First-principles data

According to r2SCAN, orthorhombic NiPu [Cmcm, #63] has a states at Fermi level with spin-orbit coupling of 1.64 per eV per atom. At the r2SCAN level, tetragonal AgMoZr6 [I4/mmm, #139] shows a plasma frequency of 3.63 eV, a rms Fermi velocity of 3.28 ×10⁵ m/s, a resistivity times mean free path of 13.1 ×10⁻¹⁶ Ω m², a lowest plasma frequency of 3.21 eV, a highest plasma frequency of 3.83 eV and a resistivity times mean free path along best axis of 12.0 ×10⁻¹⁶ Ω m². At the r2SCAN level, orthorhombic CuPt6Mg5 [Immm, #71] shows a mean Bader charge (Mg) of 1.62 e, a mean Bader charge (Pt) of -1.39 e and a mean Bader charge (Cu) of 0.24 e. At the r2SCAN level, cubic PdNi2 [Fd-3m, #227] shows a mean Bader charge (Ni) of 0.08 e and a mean Bader charge (Pd) of -0.16 e.